Calculated properties

| Formula | Space group | System | Theory | Remark | Result |
|---|---|---|---|---|---|
| Ga2Ag3Sc2 | Cmmm, #65 | - | HSE06 | - | density of states within about 0.2 eV of the Fermi level 0.445 states/eV per atom |
| AlCo3Hf2(10-10) surface | P63/mmc, #194 | 4.3 Å thick | r2SCAN | doubtful: the cells may be in different spin or electronic states, so their differences needn't come from the stated change | density of states within about 0.2 eV of the Fermi level 1.056 states/eV per atom |
| TiRh4Al5 | P4/mmm | - | PBEsol | - | density of states within about 0.2 eV of the Fermi level 0.338 states/eV per atom; shear modulus (Hill average) 98.06 GPa; Young's modulus (Hill average) 249.1 GPa; elastic constant C11 316.7 GPa; elastic constant C12 111.0 GPa; elastic constant C13 136.3 GPa |
| HfZr2C3 | I4/mmm | (110) surface, 9.3 Å film | r2SCAN | - | density of states within about 0.2 eV of the Fermi level 0.145 states/eV per atom |
| Rh3TiZr2 | Immm, #71 | - | HSE06 | - | density of states within about 0.2 eV of the Fermi level 0.347 states/eV per atom |
| Ti2WHfO8 | - | (100)-oriented film, approximately 10 Å in thickness, {100}-oriented in the parent tetragonal frame, selenium in place of the outermost oxygen | PBEsol | - | density of states within about 0.2 eV of the Fermi level 0.386 states/eV per atom; spin polarisation near the Fermi level 30.57 %; largest spin moment on one atom 0.700 μB |
| Co3Fe2 | - | (0001)-oriented film, roughly 10 Å in thickness, a {111} face of the cubic parent, outermost iron substituted with manganese | PBEsol | doubtful | density of states within about 0.2 eV of the Fermi level 1.637 states/eV per atom; spin polarisation near the Fermi level -24.53 %; largest spin moment on one atom 1.418 μB |
| Cu2BaSi(10-10) surface | P63/mmc, #194 | 3.6 Å thick | r2SCAN | doubtful | density of states within about 0.2 eV of the Fermi level 0.364 states/eV per atom |
| PtY2Te | R3m, #160 | - | HSEsol | - | density of states within about 0.2 eV of the Fermi level 0.251 states/eV per atom; mean Fermi velocity 4.252 10⁵ m/s |
| WAl | - | (001) film, about 12 Å thick ({100} on the underlying cubic axes) | r2SCAN | - | density of states within about 0.2 eV of the Fermi level 0.114 states/eV per atom |
| Ga2Cu2ScY(11-20) surface | P-3m1, #164 | 6.4 Å thick | r2SCAN+D3(BJ)-ATM | - | density of states within about 0.2 eV of the Fermi level 0.811 states/eV per atom |
| Ta4VMn5 | P4/mmm | (101) surface, 5.9 Å film | HSE06 | - | density of states within about 0.2 eV of the Fermi level 0.304 states/eV per atom |
| Zn4Mg5(100) surface | I4/mmm, #139 | 13.1 Å thick | BEEF-vdW | - | density of states within about 0.2 eV of the Fermi level 0.413 states/eV per atom |
| Pt2SrGe | P63/mmc, #194 | - | v2-sregTM | - | density of states within about 0.2 eV of the Fermi level 0.482 states/eV per atom |
| Pd2Ta(001) surface | I4/mmm, #139 | 8.4 Å thick | LDA | - | density of states within about 0.2 eV of the Fermi level 0.956 states/eV per atom |
| AgAuLa2Mg4 | Amm2, #38 | - | r2SCAN+SOC | - | density of states within about 0.2 eV of the Fermi level 0.598 states/eV per atom |
| RhIr2(001) surface | Immm, #71 | 16.2 Å thick | r2SCAN+SOC | - | density of states within about 0.2 eV of the Fermi level 1.222 states/eV per atom |
| CoRuLaB2(100) surface | I-4m2, #119 | 9.4 Å thick | HSE06 | - | density of states within about 0.2 eV of the Fermi level 0.263 states/eV per atom |
| AlCuLaSi2(100) surface | I-4m2, #119 | 8.1 Å thick | HSEsol | doubtful | density of states within about 0.2 eV of the Fermi level 0.246 states/eV per atom |
| Pb3Ba(0001) surface | R-3m, #166 | 22.9 Å thick | LDA | - | density of states within about 0.2 eV of the Fermi level 0.484 states/eV per atom |
| NiPdCo(100) surface | C2/m, #12 | 15.9 Å thick | HSE06 | - | density of states within about 0.2 eV of the Fermi level 0.303 states/eV per atom; spin polarisation near the Fermi level -28.22 %; largest spin moment on one atom 2.266 μB |
| Cu4Pt3 | C2/m, #12 | - | MGGAC | - | density of states within about 0.2 eV of the Fermi level 0.465 states/eV per atom |
| Ru5VTa2(100) surface | Pbam, #55 | 13.3 Å thick | HSE06 | - | density of states within about 0.2 eV of the Fermi level 0.333 states/eV per atom |
| Mg4In4Sn | I4/mmm | (001) surface, 8.8 Å film | v2-sregTM | - | density of states within about 0.2 eV of the Fermi level 0.452 states/eV per atom |
| AuTa3(110) surface | P4/mmm, #123 | 7.1 Å thick | r2SCAN | - | density of states within about 0.2 eV of the Fermi level 0.956 states/eV per atom |
| Sn4Sr(110) surface | Cmcm, #63 | 4.6 Å thick | r2SCAN+SOC | - | density of states within about 0.2 eV of the Fermi level 0.339 states/eV per atom |
| Co2Ni3Cu | P-3m1 | (0001) surface, 12.1 Å film | r2SCAN | - | density of states within about 0.2 eV of the Fermi level 0.931 states/eV per atom; spin polarisation near the Fermi level -65.31 %; largest spin moment on one atom 1.986 μB |
| Cu2PdSc4Mg(11-20) surface | R-3m, #166 | 9.3 Å thick | HSE12s | - | density of states within about 0.2 eV of the Fermi level 0.730 states/eV per atom |
| ZrHfSeTe3 | Cm, #8 | two-dimensional (2D) nanosheet, 1L | r2SCAN | - | density of states within about 0.2 eV of the Fermi level 0.134 states/eV per atom |
| AlCuPtMn | - | (110)-oriented film, roughly 11 Å in thickness, outermost Al sites occupied by Cd | PBEsol | - | density of states within about 0.2 eV of the Fermi level 0.492 states/eV per atom; spin polarisation near the Fermi level -11.94 %; largest spin moment on one atom 3.825 μB |
| Mg3Au2In | P4/mmm | - | r2SCAN | - | density of states within about 0.2 eV of the Fermi level 0.322 states/eV per atom |
| Al2PdPt2Zr3Mg(010) surface | Amm2, #38 | 18.6 Å thick | PBEsol | - | density of states within about 0.2 eV of the Fermi level 0.701 states/eV per atom |